Calculations on La2Pb5Sn3 (space group P4/mmm) with DFT-r2SCAN yield a net magnetic moment μ of 0.0 Bohr magnetons per atom.
Calculations on monoclinic NaBiSiO5 (space group C2/c, monoclinic) with DFT-r2SCAN yield a D_calc of 5.53 g/cm3, an energy relative to the most stable decomposition products of 44 meV atom⁻¹ and an energy of cohesion of 4.70 eV atom⁻¹.